First-principles data

We ran MVS on trigonal Eu2 O2 S1 (space group No. 164) and found that its magnetization M is 2.40 μB per atom.

When tetragonal Ag5 Rh1 (space group No. 123) is calculated with HSE06, the magnetization M is 0.20 μB per atom.